Simulation summary

With DFT-r2SCAN, we obtain for an O atom (bonded to 2 In and 1 Ga; 2.91 Å from the defect) at an O vacancy holding one H (charge +1; as H on metal; the missing O was bonded to 1 In and 2 Ga; nearest metals Zn at 2.0 Å, In at 2.3 Å, Ga at 2.7 Å, Ga at 3.1 Å and Ga at 3.4 Å) in amorphous InGaZnO_x (In/Ga/Zn molar ratio 1/4/1) (remark: such values missed their lab check; a learned potential made the glass; includes a lasting rearrangement of the glass) a quadrupole coupling C_Q of ¹⁷O of 5.18 MHz and a field-gradient asymmetry η of 0.09.